| compound | space group | method | electron mean free path λ at 300 K (r2SCAN) [nm] |
|---|---|---|---|
| Li2PtSi | F-43m | phonons alone in r2SCAN, at 300 K | 8.6 |